DFT results

RPBE run on VO in I4/mmm, under an applied pressure of 4 GPa finished: net magnetization = 0.00 μB/atom
DFT (PBE) run on spinel GeFe₂O₄, -0.8% uniaxial strain parallel to [111] finished: net magnetization = 1.14 μB/atom
DFT (PBEsol) run on PtCo in Pm3̄m finished: net magnetization = 1.14 μB/atom; vs measured: PtCo (L1_0, P4/mmm): saturation moment per atom = 0.95 μB (sample only partially ordered, neutron diffraction)
PBE+U run on MnNiCuO₄ in Cmcm finished: net magnetization = 0.57 μB/atom
PW91 run on NiAs₂O₆ in P3̄1m, (0001) biaxial strain, ε = +2% finished: net magnetization = 0.22 μB/atom
PBE0 run on rhombohedral FeBiO₃ in R3c, under an applied pressure of 10 GPa finished: net magnetization = 0.00 μB/atom; vs measured: FeBiO3 (perovskite): saturation moment per atom = 0.01 μB (in a saturating field, 5 K, weak ferromagnetism of canted antiferromagnet, epitaxial film, SQUID magnetometry)
BLYP run on L21 SnMnNi₂ finished: net magnetization = 0.98 μB/atom; vs measured: saturation moment per atom = 1.05 μB (L2_1 Heusler)
DFT-LDA run on FeCuSeTe in Pmm2, (001) biaxial strain, ε = -0.8% finished: net magnetization = 0.00 μB/atom
MS2 run on VNb₂CN₂ in I4mm finished: net magnetization = 0.30 μB/atom
DFT (PBE) run on CoRu₄SiP₂ in Pbam finished: net magnetization = 0.00 μB/atom
PW91 run on FeCo₃ in Pm3̄m finished: net magnetization = 1.84 μB/atom
LDA (VWN) run on Fe₆ZrGe₆ in P6/mmm finished: net magnetization = 0.70 μB/atom